First-principles data

NbAg2 (P6/mmm), at 12 GPa | PET-OMAD-S (machine-learned potential) | volume 16 Å³ per atom
Hf4Si2CN (P-3m1, trigonal) | DFT-HSE06 (remark: doubtful: it includes the strain energy of another functional's geometry) | formation energy -1.0 eV per atom
Ag2ZnSiO4 (Pc, monoclinic), under uniaxial strain of +1% in the [001] direction | DFT-HSE06 | calculated band gap 2.2 eV
Cd5S4Te (I-4, tetragonal) | PET-OMat-S+D3(BJ) (machine-learned potential) | bulk modulus 54 GPa
InB4P5 (R3m, rhombohedral) | DFT-PBEsol | density of states within about 0.2 eV of the Fermi level 0.161 states/eV per atom
GaBr2I (C2/m, monoclinic) | r2SCAN+rVV10 | formation energy -0.5 eV per atom
LaGdCo6B4 (P6/mmm) | DFT-PBEsol | density of states within about 0.4 eV of the Fermi level 0.608 states/eV per atom | spin polarisation near the Fermi level 2.23 % | shear modulus (Hill average) 113.2 GPa | Young's modulus (Hill average) 289.0 GPa | elastic constant C11 378.9 GPa | elastic constant C12 105.0 GPa
GaGeAs (R-3m, rhombohedral) | MACE-MPA-0 (machine-learned potential) (remark: without LO-TO splitting) | highest zone-center phonon 261 cm⁻¹
magnesium scandium silicide MgScSi2 (P4/mmm, tetragonal) | r2SCAN+D3(BJ)-ATM | calculated band gap 0.0 eV
zinc hafnium antimonide ZnHfSb (P4/nmm, tetragonal) | DFT-PBEsol | formation energy -0.4 eV per atom
aluminum scandium oxide AlScO3 (P2_1/m, monoclinic) | TASK | calculated band gap 5.7 eV
Ta-Nb-Ir compound Ta2NbIr (P4/mmm, tetragonal) | DFT-HSE06 | formation energy -0.5 eV per atom